Calculated properties

| formula | symmetry | method | remark | ΔH$_f$ [eV/atom] |
|---|---|---|---|---|
| hexagonal VMo$_2$N$_3$ | P$\bar{6}$m2 | SevenNet-0 (machine-learned potential) | - | -0.63 |
| Ba3Cd2Bi3 | P-4m2 | PBE+D3(BJ) | doubtful: it includes the strain energy of another functional's geometry | -0.47 |
| TlNiO3 | Pnma | PBE+U | - | -0.97 |
| PtNiSi | P3m1 | PBE | - | -0.54 |